First-principles data

Task: estimate the r2SCAN result for Bi3 Ca1 Ge3 O24 Sb5 (space group P3, #143).
Answer: net moment 0.00 μB/atom

Q: What does r2SCAN+rVV10 give for As3 P1 Sn3 (space group I213, #199)?
A: The net moment is 0.00 μB/atom.

Task: estimate the r2SCAN+rVV10 result for Hg1 Li1 Pt1 (space group F-43m, #216).
Answer: net moment 0.00 μB/atom

Q: What does r2SCAN give for As1 C12 Ca2 (space group P-3m1, #164)?
A: The net moment is 0.00 μB/atom.

Task: estimate the HSE06 result for Ba6 Cu3 Sb1 Sn3 Te16 (space group R3c, #161).
Answer: net moment 0.00 μB/atom

Q: What does r2SCAN+rVV10 give for As8 Ba2 Ce3 Ra1 Sr1 Th1 (space group C2/m, #12)?
A: The net moment is 0.00 μB/atom.

Q: What does HSE06+D3 give for As4 S4 (space group P21/c, #14)?
A: The net moment is 0.00 μB/atom.

Q: What does r2SCAN+rVV10 give for AgBSe2 (space group I-42d)?
A: The net moment is 0.00 μB/atom.

Q: What does r2SCAN+rVV10 give for As1 In2 P1 Sr1 (space group P63mc, #186)?
A: The net moment is 0.00 μB/atom.

Task: estimate the r2SCAN result for Rh1 Sn3 (space group Cmce, #64).
Answer: net moment 0.00 μB/atom

Q: What does r2SCAN give for Hf3 S1 Te5 (space group P3m1, #156)?
A: The net moment is 0.00 μB/atom.

Task: estimate the r2SCAN+rVV10 result for Na2SnCl4 (space group Fmm2).
Answer: net moment 0.00 μB/atom

Task: estimate the r2SCAN result for Cu2 Se5 Zn3 (space group R3m, #160).
Answer: net moment 0.00 μB/atom

Task: estimate the r2SCAN result for B1 Ta2 (space group I4/m, #87).
Answer: net moment 0.00 μB/atom

Task: estimate the r2SCAN result for Ag1 Be1 Cd1 In1 Te4 (space group I-4, #82).
Answer: net moment 0.00 μB/atom

Q: What does r2SCAN+rVV10 give for MgAl4 (space group P-3m1)?
A: The net moment is 0.00 μB/atom.